DFT-r2SCAN gives La5Pb3Sb (P63/mcm) an interband ε2 (3 eV) of 12 and an interband ε2 (5 eV) of 7.8.
DFT-r2SCAN predicts that TaNiP (Pnma) has an interband ε2 (0.5 eV) of 75, an interband ε2 (0.75 eV) of 54, an interband ε2 (1 eV) of 38, an interband ε2 (1.25 eV) of 29, an interband ε2 (1.5 eV) of 23 and an interband ε2 (2 eV) of 19.
r2SCAN+rVV10 gives Bi3As (R3m) an interband ε2 (3 eV) of 12 and an interband ε2 (5 eV) of 3.6.
DFT-r2SCAN gives ZrNiAl-type LaPdSn an interband ε2 (3 eV) of 13 and an interband ε2 (5 eV) of 8.7.
DFT-r2SCAN gives ordered BaIn1.5Ga2.5 (P-4m2) an interband ε2 (0.5 eV) of 50, an interband ε2 (0.75 eV) of 42, an interband ε2 (1 eV) of 29, an interband ε2 (1.25 eV) of 26, an interband ε2 (1.5 eV) of 27 and an interband ε2 (2 eV) of 24.
DFT-r2SCAN gives ordered ZrAsTe0.5Se0.5 (Imm2) an interband ε2 (0.5 eV) of 38, an interband ε2 (0.75 eV) of 23, an interband ε2 (1 eV) of 19, an interband ε2 (1.25 eV) of 19, an interband ε2 (1.5 eV) of 29 and an interband ε2 (2 eV) of 14.
DFT-r2SCAN gives TiIr6Al5 (Immm) an interband ε2 (0.5 eV) of 49, an interband ε2 (0.75 eV) of 29, an interband ε2 (1 eV) of 19, an interband ε2 (1.25 eV) of 16, an interband ε2 (1.5 eV) of 19 and an interband ε2 (2 eV) of 16.
DFT-r2SCAN gives La2ScRh3Ge4 (P-4m2) an interband ε2 (3 eV) of 10 and an interband ε2 (5 eV) of 7.8.